First-principles data

formula	symmetry	functional	formation energy [eV per atom]
MnHf₂S₄	C2/m	r2SCAN meta-GGA	-1.56